{"compound": "zinc-blende GaSb", "method": "PBEsol on HSE06 bands + SOC", "electron mobility at 300 K (mean over directions) [cm²/(V s)]": 34380, "electron mobility at 300 K (along the stress) [cm²/(V s)]": 34380, "electron mobility at 300 K (across the stress, on average) [cm²/(V s)]": 34380, "hole mobility at 300 K (mean over directions) [cm²/(V s)]": 935.3, "hole mobility at 300 K (along the stress) [cm²/(V s)]": 935.3, "hole mobility at 300 K (across the stress, on average) [cm²/(V s)]": 935.3, "measured": "electron mobility = 4000 cm²/(V s) (ZnS type), hole mobility = 1000 cm²/(V s) (zincblende)"}
{"compound": "BN", "space_group": "P-6m2", "system": "+1.5% (0001) biaxial strain", "method": "PBEsol on HSE06 bands + SOC", "electron mobility at 300 K (mean over directions) [cm²/(V s)]": 31.30, "electron mobility at 300 K (in the strained plane, on average) [cm²/(V s)]": 44.91, "electron mobility at 300 K (normal to the strained plane) [cm²/(V s)]": 4.095, "hole mobility at 300 K (mean over directions) [cm²/(V s)]": 69.72, "hole mobility at 300 K (in the strained plane, on average) [cm²/(V s)]": 100.7, "hole mobility at 300 K (normal to the strained plane) [cm²/(V s)]": 7.861, "measured": "BN (cubic, F-43m): hole mobility = 500 cm²/(V s) (5e+18 carriers per cm³, Hall mobility, p-type); unstrained BN (cubic, F-43m): electron mobility = 200 cm²/(V s) (300 K)"}
{"compound": "zinc-blende AlP", "space_group": "F-43m", "system": "at 4.5 GPa", "method": "PBEsol on HSE06 bands + SOC", "electron mobility at 300 K (mean over directions) [cm²/(V s)]": 597.1, "hole mobility at 300 K (mean over directions) [cm²/(V s)]": 100.7, "measured": "AlP (zincblende, F-43m) at ambient pressure: electron mobility = 80 cm²/(V s) (300 K, high-purity)"}
{"compound": "zinc-blende GaAs", "space_group": "F-43m", "system": "+3% biaxial strain in the (001) plane", "method": "PBEsol on HSE06 bands + SOC", "electron mobility at 300 K (mean over directions) [cm²/(V s)]": 11380, "electron mobility at 300 K (in the strained plane, on average) [cm²/(V s)]": 10790, "electron mobility at 300 K (normal to the strained plane) [cm²/(V s)]": 12580, "hole mobility at 300 K (mean over directions) [cm²/(V s)]": 1301, "hole mobility at 300 K (in the strained plane, on average) [cm²/(V s)]": 798.9, "hole mobility at 300 K (normal to the strained plane) [cm²/(V s)]": 2306, "measured": "unstrained GaAs (F-43m): hole mobility = 400 cm²/(V s) (bulk); unstrained GaAs (zinc blende, F-43m): electron mobility = 0.85 m²/(V s) (298 K)"}
{"compound": "rutile-type SiO2", "system": "+1% strain applied along the [100] axis", "method": "PBEsol on HSE06 bands + SOC", "electron mobility at 300 K (mean over directions) [cm²/(V s)]": 366.6, "electron mobility at 300 K (along the stress) [cm²/(V s)]": 342.5, "electron mobility at 300 K (across the stress, on average) [cm²/(V s)]": 378.6, "measured": "unstrained SiO2 (amorphous): electron mobility = 21 cm²/(V s) (drift mobility, low-field, fused quartz)"}
{"compound": "rock-salt MgSe", "method": "PBEsol on HSE06 bands + SOC", "electron mobility at 300 K (mean over directions) [cm²/(V s)]": 146.6, "electron mobility at 300 K (along the stress) [cm²/(V s)]": 146.6, "electron mobility at 300 K (across the stress, on average) [cm²/(V s)]": 146.6, "hole mobility at 300 K (mean over directions) [cm²/(V s)]": 23.87, "hole mobility at 300 K (along the stress) [cm²/(V s)]": 23.87, "hole mobility at 300 K (across the stress, on average) [cm²/(V s)]": 23.87}
{"compound": "ZnTe", "space_group": "F-43m", "method": "PBEsol on HSE06 bands + SOC", "electron mobility at 300 K (mean over directions) [cm²/(V s)]": 1413, "hole mobility at 300 K (mean over directions) [cm²/(V s)]": 166.2, "measured": "electron mobility = 340 cm²/(V s) (zincblende, 300 K, intrinsic), hole mobility = 0.01 m²/(V s), or 100 cm²/(V s) (300 K, p-type)"}
{"compound": "BPS4", "space_group": "I-4", "method": "PBEsol on HSE06 bands + SOC", "electron mobility at 300 K (mean over directions) [cm²/(V s)]": 27.07, "electron mobility at 300 K (in the basal plane) [cm²/(V s)]": 20.95, "electron mobility at 300 K (along c) [cm²/(V s)]": 39.30, "hole mobility at 300 K (mean over directions) [cm²/(V s)]": 180.8, "hole mobility at 300 K (in the basal plane) [cm²/(V s)]": 163.3, "hole mobility at 300 K (along c) [cm²/(V s)]": 215.8}
{"compound": "B2NP", "space_group": "I-42d", "system": "+0.5% biaxial strain in the (110) plane", "method": "PBEsol on HSE06 bands + SOC", "electron mobility at 300 K (mean over directions) [cm²/(V s)]": 673.7, "electron mobility at 300 K (in the strained plane, on average) [cm²/(V s)]": 587.5, "electron mobility at 300 K (normal to the strained plane) [cm²/(V s)]": 846.2, "hole mobility at 300 K (in the strained plane, on average) [cm²/(V s)]": 96.27, "hole mobility at 300 K (normal to the strained plane) [cm²/(V s)]": 114.5}
{"compound": "YAlN2", "space_group": "P3m1", "system": "+1% biaxial strain in the (0001) plane", "method": "PBEsol on HSE06 bands + SOC", "electron mobility at 300 K (mean over directions) [cm²/(V s)]": 346.5, "electron mobility at 300 K (in the strained plane, on average) [cm²/(V s)]": 395.0, "electron mobility at 300 K (normal to the strained plane) [cm²/(V s)]": 249.6}
{"compound": "wurtzite ZnO", "method": "PBEsol on HSE06 bands + SOC", "electron mobility at 300 K (mean over directions) [cm²/(V s)]": 300.4, "electron mobility at 300 K (in the basal plane) [cm²/(V s)]": 322.0, "electron mobility at 300 K (along c) [cm²/(V s)]": 257.2, "measured": "electron mobility = 190 cm²/(V s) (single crystal, 9e+16 carriers per cm³, 298 K, Hall mobility, n-type, van der Pauw), electron mobility = 150 cm²/(V s) (wurtzite, single crystal, in the basal plane, 300 K, Hall mobility), electron mobility = 170 cm²/(V s) (wurtzite, single crystal, along c, 300 K, Hall mobility)"}
{"compound": "T2-MgAl2C2", "space_group": "P-3m1", "system": "+1% strain applied along the [11-20] axis", "method": "PBEsol on HSE06 bands + SOC", "electron mobility at 300 K (mean over directions) [cm²/(V s)]": 221.3, "electron mobility at 300 K (along the stress) [cm²/(V s)]": 287.9, "electron mobility at 300 K (across the stress, on average) [cm²/(V s)]": 188.1, "hole mobility at 300 K (mean over directions) [cm²/(V s)]": 57.23, "hole mobility at 300 K (along the stress) [cm²/(V s)]": 17.81, "hole mobility at 300 K (across the stress, on average) [cm²/(V s)]": 76.93}